Relaxed structures from a DFT study of interstitial H next to interstitial O in Si3N4 (P63/m)

They can include metastable forms and reference structures, such as a clean host or a free molecule. Learned potentials proposed many of the starting structures, and made any amorphous part.

The perfect supercell (192 N and 144 Si atoms), relaxed in HSE06:
336
Lattice="7.6055 -13.173 5.8122 -7.6055 -13.173 -5.8122 15.2109 0 -5.8122" pbc="T T T"
N 10.389 -17.584 -9.445
Si 7.817 -15.848 -9.445
N 6.231 -15.143 -9.445
N 2.393 -13.378 -9.445
N 9.999 -13.378 -9.445
Si 5.183 -12.019 -9.445
Si 9.816 -11.652 -9.445
N 6.586 -10.998 -9.445
N 10.034 -8.557 -9.445
Si 11.197 -17.085 -7.992
N 3.803 -15.369 -7.992
N 11.408 -15.369 -7.992
N 8.625 -15.348 -7.992
Si 5.395 -14.694 -7.992
Si 2.422 -14.327 -7.992
Si 10.028 -14.327 -7.992
N 5.212 -12.968 -7.992
N 8.98 -11.203 -7.992
Si 7.394 -10.498 -7.992
N 7.605 -8.782 -7.992
Si 9.197 -8.107 -7.992
N 14.192 -24.171 -6.539
Si 11.62 -22.434 -6.539
N 10.034 -21.73 -6.539
N 6.196 -19.965 -6.539
N 13.802 -19.965 -6.539
Si 8.986 -18.605 -6.539
Si 6.013 -18.239 -6.539
Si 13.619 -18.239 -6.539
N 2.784 -17.584 -6.539
N 7.605 -17.564 -6.539
N 10.389 -17.584 -6.539
Si 0.212 -15.848 -6.539
Si 7.817 -15.848 -6.539
N -1.374 -15.143 -6.539
N 6.231 -15.143 -6.539
N 13.837 -15.143 -6.539
N -5.212 -13.378 -6.539
N 2.393 -13.378 -6.539
N 9.999 -13.378 -6.539
Si -2.422 -12.019 -6.539
Si 5.183 -12.019 -6.539
Si 12.789 -12.019 -6.539
Si 2.211 -11.652 -6.539
Si 9.816 -11.652 -6.539
N -1.019 -10.998 -6.539
N 3.803 -10.978 -6.539
N 6.586 -10.998 -6.539
N 11.408 -10.978 -6.539
N 14.192 -10.998 -6.539
Si 4.014 -9.261 -6.539
Si 11.62 -9.261 -6.539
N 2.429 -8.557 -6.539
N 10.034 -8.557 -6.539
N 6.196 -6.792 -6.539
N 13.802 -6.792 -6.539
Si 8.986 -5.432 -6.539
Si 13.619 -5.066 -6.539
N 10.389 -4.411 -6.539
N 13.837 -1.97 -6.539
Si 14.999 -23.671 -5.086
N 7.605 -21.955 -5.086
N 15.211 -21.955 -5.086
N 12.427 -21.935 -5.086
Si 9.197 -21.28 -5.086
Si 6.225 -20.914 -5.086
Si 13.83 -20.914 -5.086
N 9.015 -19.555 -5.086
N 5.177 -17.789 -5.086
N 12.782 -17.789 -5.086
Si 3.591 -17.085 -5.086
Si 11.197 -17.085 -5.086
N -3.803 -15.369 -5.086
N 3.803 -15.369 -5.086
N 11.408 -15.369 -5.086
N 1.019 -15.348 -5.086
N 8.625 -15.348 -5.086
Si -2.211 -14.694 -5.086
Si 5.395 -14.694 -5.086
Si 13 -14.694 -5.086
Si -5.183 -14.327 -5.086
Si 2.422 -14.327 -5.086
Si 10.028 -14.327 -5.086
N -2.393 -12.968 -5.086
N 5.212 -12.968 -5.086
N 12.818 -12.968 -5.086
N 1.374 -11.203 -5.086
N 8.98 -11.203 -5.086
Si -0.212 -10.498 -5.086
Si 7.394 -10.498 -5.086
Si 14.999 -10.498 -5.086
N 0 -8.782 -5.086
N 4.822 -8.762 -5.086
N 7.605 -8.782 -5.086
N 12.427 -8.762 -5.086
N 15.211 -8.782 -5.086
Si 1.592 -8.107 -5.086
Si 9.197 -8.107 -5.086
Si 6.225 -7.741 -5.086
Si 13.83 -7.741 -5.086
N 9.015 -6.382 -5.086
N 12.782 -4.616 -5.086
Si 11.197 -3.912 -5.086
N 11.408 -2.196 -5.086
Si 13 -1.521 -5.086
Si 9.816 -24.825 -3.633
N 6.586 -24.171 -3.633
N 11.408 -24.151 -3.633
Si 4.014 -22.434 -3.633
Si 11.62 -22.434 -3.633
N 2.429 -21.73 -3.633
N 10.034 -21.73 -3.633
N -1.409 -19.965 -3.633
N 6.196 -19.965 -3.633
N 13.802 -19.965 -3.633
Si 1.38 -18.605 -3.633
Si 8.986 -18.605 -3.633
Si 16.591 -18.605 -3.633
Si -1.592 -18.239 -3.633
Si 6.013 -18.239 -3.633
Si 13.619 -18.239 -3.633
N 0 -17.564 -3.633
N 2.784 -17.584 -3.633
N 7.605 -17.564 -3.633
N 10.389 -17.584 -3.633
N 15.211 -17.564 -3.633
N 17.995 -17.584 -3.633
Si 0.212 -15.848 -3.633
Si 7.817 -15.848 -3.633
Si 15.422 -15.848 -3.633
N -1.374 -15.143 -3.633
N 6.231 -15.143 -3.633
N 13.837 -15.143 -3.633
N 2.393 -13.378 -3.633
N 9.999 -13.378 -3.633
N 17.604 -13.378 -3.633
Si -2.422 -12.019 -3.633
Si 5.183 -12.019 -3.633
Si 12.789 -12.019 -3.633
Si 2.211 -11.652 -3.633
Si 9.816 -11.652 -3.633
Si 17.422 -11.652 -3.633
N -3.803 -10.978 -3.633
N -1.019 -10.998 -3.633
N 3.803 -10.978 -3.633
N 6.586 -10.998 -3.633
N 11.408 -10.978 -3.633
N 14.192 -10.998 -3.633
Si -3.591 -9.261 -3.633
Si 4.014 -9.261 -3.633
Si 11.62 -9.261 -3.633
N 2.429 -8.557 -3.633
N 10.034 -8.557 -3.633
N 17.639 -8.557 -3.633
N -1.409 -6.792 -3.633
N 6.196 -6.792 -3.633
N 13.802 -6.792 -3.633
Si 1.38 -5.432 -3.633
Si 8.986 -5.432 -3.633
Si 16.591 -5.432 -3.633
Si 6.013 -5.066 -3.633
Si 13.619 -5.066 -3.633
N 2.784 -4.411 -3.633
N 7.605 -4.391 -3.633
N 10.389 -4.411 -3.633
N 15.211 -4.391 -3.633
Si 7.817 -2.675 -3.633
N 6.231 -1.97 -3.633
N 8.98 -24.376 -2.18
Si 7.394 -23.671 -2.18
N 0 -21.955 -2.18
N 7.605 -21.955 -2.18
N 4.822 -21.935 -2.18
N 12.427 -21.935 -2.18
Si 1.592 -21.28 -2.18
Si 9.197 -21.28 -2.18
Si -1.38 -20.914 -2.18
Si 6.225 -20.914 -2.18
Si 13.83 -20.914 -2.18
N 1.409 -19.555 -2.18
N 9.015 -19.555 -2.18
N 16.62 -19.555 -2.18
N -2.429 -17.789 -2.18
N 5.177 -17.789 -2.18
N 12.782 -17.789 -2.18
Si 3.591 -17.085 -2.18
Si 11.197 -17.085 -2.18
Si 18.802 -17.085 -2.18
N 3.803 -15.369 -2.18
N 11.408 -15.369 -2.18
N 19.014 -15.369 -2.18
N 1.019 -15.348 -2.18
N 8.625 -15.348 -2.18
N 16.23 -15.348 -2.18
Si -2.211 -14.694 -2.18
Si 5.395 -14.694 -2.18
Si 13 -14.694 -2.18
Si 2.422 -14.327 -2.18
Si 10.028 -14.327 -2.18
Si 17.633 -14.327 -2.18
N -2.393 -12.968 -2.18
N 5.212 -12.968 -2.18
N 12.818 -12.968 -2.18
N 1.374 -11.203 -2.18
N 8.98 -11.203 -2.18
N 16.585 -11.203 -2.18
Si -0.212 -10.498 -2.18
Si 7.394 -10.498 -2.18
Si 14.999 -10.498 -2.18
N -2.784 -8.762 -2.18
N 0 -8.782 -2.18
N 4.822 -8.762 -2.18
N 7.605 -8.782 -2.18
N 12.427 -8.762 -2.18
N 15.211 -8.782 -2.18
Si 1.592 -8.107 -2.18
Si 9.197 -8.107 -2.18
Si 16.803 -8.107 -2.18
Si -1.38 -7.741 -2.18
Si 6.225 -7.741 -2.18
Si 13.83 -7.741 -2.18
N 1.409 -6.382 -2.18
N 9.015 -6.382 -2.18
N 16.62 -6.382 -2.18
N 5.177 -4.616 -2.18
N 12.782 -4.616 -2.18
Si 3.591 -3.912 -2.18
Si 11.197 -3.912 -2.18
N 3.803 -2.196 -2.18
N 8.625 -2.175 -2.18
Si 5.395 -1.521 -2.18
Si 2.211 -24.825 -0.727
N 3.803 -24.151 -0.727
Si 4.014 -22.434 -0.727
N 2.429 -21.73 -0.727
N 6.196 -19.965 -0.727
Si 1.38 -18.605 -0.727
Si 8.986 -18.605 -0.727
Si 6.013 -18.239 -0.727
Si 13.619 -18.239 -0.727
N 0 -17.564 -0.727
N 2.784 -17.584 -0.727
N 7.605 -17.564 -0.727
N 10.389 -17.584 -0.727
N 15.211 -17.564 -0.727
Si 0.212 -15.848 -0.727
Si 7.817 -15.848 -0.727
Si 15.422 -15.848 -0.727
N 6.231 -15.143 -0.727
N 13.837 -15.143 -0.727
N 2.393 -13.378 -0.727
N 9.999 -13.378 -0.727
N 17.604 -13.378 -0.727
Si 5.183 -12.019 -0.727
Si 12.789 -12.019 -0.727
Si 20.394 -12.019 -0.727
Si 2.211 -11.652 -0.727
Si 9.816 -11.652 -0.727
Si 17.422 -11.652 -0.727
N 3.803 -10.978 -0.727
N 6.586 -10.998 -0.727
N 11.408 -10.978 -0.727
N 14.192 -10.998 -0.727
N 19.014 -10.978 -0.727
Si 4.014 -9.261 -0.727
Si 11.62 -9.261 -0.727
N 2.429 -8.557 -0.727
N 10.034 -8.557 -0.727
N 6.196 -6.792 -0.727
Si 1.38 -5.432 -0.727
Si 8.986 -5.432 -0.727
Si 6.013 -5.066 -0.727
N 0 -4.391 -0.727
N 2.784 -4.411 -0.727
N 7.605 -4.391 -0.727
Si 0.212 -2.675 -0.727
N 1.374 -24.376 0.727
N 4.822 -21.935 0.727
Si 1.592 -21.28 0.727
Si 6.225 -20.914 0.727
N 1.409 -19.555 0.727
N 9.015 -19.555 0.727
N 5.177 -17.789 0.727
N 12.782 -17.789 0.727
Si 3.591 -17.085 0.727
Si 11.197 -17.085 0.727
N 3.803 -15.369 0.727
N 11.408 -15.369 0.727
N 1.019 -15.348 0.727
N 8.625 -15.348 0.727
N 16.23 -15.348 0.727
Si 5.395 -14.694 0.727
Si 13 -14.694 0.727
Si 2.422 -14.327 0.727
Si 10.028 -14.327 0.727
Si 17.633 -14.327 0.727
N 5.212 -12.968 0.727
N 12.818 -12.968 0.727
N 20.423 -12.968 0.727
N 1.374 -11.203 0.727
N 8.98 -11.203 0.727
N 16.585 -11.203 0.727
Si 7.394 -10.498 0.727
Si 14.999 -10.498 0.727
N 4.822 -8.762 0.727
N 7.605 -8.782 0.727
N 12.427 -8.762 0.727
Si 1.592 -8.107 0.727
Si 9.197 -8.107 0.727
Si 6.225 -7.741 0.727
N 1.409 -6.382 0.727
N 9.015 -6.382 0.727
N 5.177 -4.616 0.727
Si 3.591 -3.912 0.727
N 1.019 -2.175 0.727
Si 6.013 -18.239 2.18
N 7.605 -17.564 2.18
Si 7.817 -15.848 2.18
N 6.231 -15.143 2.18
N 9.999 -13.378 2.18
Si 5.183 -12.019 2.18
Si 12.789 -12.019 2.18
Si 9.816 -11.652 2.18
N 3.803 -10.978 2.18
N 6.586 -10.998 2.18
N 11.408 -10.978 2.18
Si 4.014 -9.261 2.18
N 5.177 -17.789 3.633
N 8.625 -15.348 3.633
Si 5.395 -14.694 3.633
Si 10.028 -14.327 3.633
N 5.212 -12.968 3.633
N 12.818 -12.968 3.633
N 8.98 -11.203 3.633
Si 7.394 -10.498 3.633
N 4.822 -8.762 3.633

A periodic cell (1 H, 96 N, 1 O and 72 Si atoms, net moment 1 μB), relaxed in HSE06:
170
Lattice="0 -13.173 0 11.4082 -6.5865 0 -3.8027 6.5865 11.6245" pbc="T T T"
H 3.339 -14.931 0.124
Si 11.166 -17.109 0.728
N 8.635 -15.365 0.73
Si 5.467 -14.688 0.729
Si 10.033 -14.346 0.73
N 5.232 -12.969 0.724
O 0.104 -12.915 0.721
N 1.422 -11.151 0.728
N 8.976 -11.219 0.727
Si 7.397 -10.504 0.726
N 0.006 -8.802 0.729
N 7.603 -8.793 0.726
N 4.825 -8.747 0.727
Si 1.59 -8.119 0.728
Si 9.187 -8.106 0.727
Si 6.239 -7.737 0.727
N 1.412 -6.395 0.728
N 8.923 -6.388 0.728
N 5.184 -4.689 0.738
Si 3.617 -3.958 0.732
N 3.954 -2.292 0.711
N 0.97 -2.22 0.726
Si 1.482 -0.589 0.741
N 10.355 -17.545 2.196
Si 7.836 -15.86 2.19
N 6.265 -15.133 2.193
N 9.994 -13.394 2.181
N 2.32 -13.32 2.191
Si 5.194 -12.025 2.175
Si 9.806 -11.674 2.179
Si 2.243 -11.593 2.24
N 3.829 -10.96 2.187
N 6.591 -11.001 2.18
Si 4.028 -9.242 2.183
N 2.428 -8.569 2.183
N 10.013 -8.578 2.185
N 6.207 -6.806 2.193
Si 1.387 -5.448 2.182
Si 8.977 -5.438 2.182
Si 6.02 -5.086 2.191
N -0.007 -4.424 2.18
N 2.787 -4.431 2.181
N 7.602 -4.396 2.194
Si 0.18 -2.719 2.19
N 8.633 -15.354 3.647
Si 5.393 -14.696 3.627
Si 10.025 -14.325 3.643
N 5.2 -12.969 3.629
N 8.977 -11.214 3.631
Si -0.23 -10.478 3.642
Si 7.394 -10.504 3.634
N -0.002 -8.77 3.643
N 4.821 -8.756 3.642
N 7.604 -8.79 3.645
Si 1.592 -8.112 3.64
Si 9.192 -8.11 3.637
Si 6.23 -7.746 3.643
N 1.413 -6.388 3.637
N 9.018 -6.385 3.638
N 5.176 -4.617 3.636
Si 3.589 -3.91 3.628
N 1.012 -2.191 3.618
N 3.798 -2.191 3.614
Si 2.411 -1.156 3.593
N 1.374 -11.144 3.657
Si 5.177 -12.021 5.084
Si 2.202 -11.651 5.097
N 3.797 -10.979 5.089
N 6.581 -11.002 5.084
Si 4.011 -9.262 5.091
N 2.429 -8.554 5.093
N -1.411 -6.79 5.095
N 6.199 -6.79 5.091
Si 1.381 -5.432 5.085
Si 8.985 -5.432 5.089
Si -1.592 -5.066 5.084
Si 6.011 -5.065 5.089
N -0.001 -4.392 5.083
N 2.782 -4.409 5.084
N 7.604 -4.391 5.093
Si 0.212 -2.675 5.081
Si 7.815 -2.675 5.091
N -1.375 -1.972 5.087
N 6.228 -1.97 5.084
N 2.38 -0.206 5.064
N -1.023 2.18 5.095
N 8.621 -15.346 6.545
N 5.207 -12.969 6.538
N 1.368 -11.202 6.549
N 8.976 -11.2 6.532
Si -0.215 -10.494 6.548
Si 7.389 -10.498 6.536
N 4.822 -8.763 6.54
N 7.605 -8.782 6.54
Si 1.59 -8.104 6.544
Si 9.197 -8.106 6.539
Si 6.225 -7.741 6.541
N 1.405 -6.379 6.54
N 9.018 -6.38 6.543
N 5.174 -4.614 6.541
Si 3.588 -3.909 6.536
N 1.02 -2.175 6.533
N 3.799 -2.193 6.53
Si 5.391 -1.521 6.536
Si 2.42 -1.15 6.523
N -0.003 -8.778 6.552
Si -1.385 -7.738 6.55
Si 5.18 -12.019 7.992
N 3.799 -10.978 7.992
N 6.584 -10.999 7.988
Si 4.014 -9.263 7.992
N 2.427 -8.555 7.995
N -1.426 -6.788 8.007
N 6.197 -6.79 7.991
Si 1.376 -5.429 7.991
Si -1.599 -5.059 7.983
Si 6.013 -5.066 7.991
N -0.005 -4.389 7.988
N 2.78 -4.411 7.99
N 7.605 -4.392 7.996
Si 0.212 -2.673 7.985
Si 7.812 -2.676 7.994
N -1.372 -1.968 7.989
N 6.227 -1.972 7.989
N 2.392 -0.203 7.982
Si -2.42 1.156 7.996
Si 2.207 1.522 7.999
N -1.022 2.185 8.003
Si 7.377 -10.481 9.442
N 4.839 -8.773 9.433
N 7.609 -8.772 9.441
Si 6.227 -7.741 9.441
N 1.397 -6.376 9.445
N -2.428 -4.57 9.429
N 5.174 -4.626 9.445
Si 3.593 -3.913 9.441
N 1.019 -2.169 9.437
N 3.8 -2.2 9.431
Si -2.207 -1.524 9.442
Si 5.387 -1.522 9.44
Si 2.426 -1.155 9.433
N -2.386 0.201 9.446
N 5.212 0.203 9.444
N -0.007 -8.766 9.475
Si 1.599 -8.101 9.451
Si -1.405 -7.735 9.467
N 1.372 1.975 9.454
Si -0.214 2.682 9.459
N -2.797 4.4 9.457
Si -1.556 -5.013 10.847
Si 5.172 -12.022 10.9
N 3.797 -10.977 10.892
N 6.55 -10.957 10.886
Si 4.037 -9.267 10.89
N 2.484 -8.516 10.881
N -1.474 -6.752 10.898
N 6.192 -6.807 10.902
Si 1.398 -5.436 10.9
Si 6.002 -5.088 10.899
N 0.027 -4.376 10.893
N 2.791 -4.411 10.895
N 7.597 -4.421 10.897
Si 0.226 -2.657 10.895
Si 7.781 -2.715 10.888
N -1.373 -1.983 10.898
N 6.208 -1.99 10.893
N 2.401 -0.215 10.887
Si -2.419 1.142 10.901
Si 2.215 1.507 10.901
N -1.022 2.169 10.906
